DFT results

compound & method & elastic constant C33 [GPa] & elastic constant C44 [GPa] & elastic constant C66 [GPa] & experiment \\
\hline
tetragonal CsPb2Br5 & revPBE & 10.1 & 3.2 & 9.0 & - \\
cubic perovskite KMnF3 & HSE06+D3 & 130 & 25.7 & 25.7 & C44 = 25.6 GPa (perovskite, single crystal, 298 K, Brillouin light scattering) \\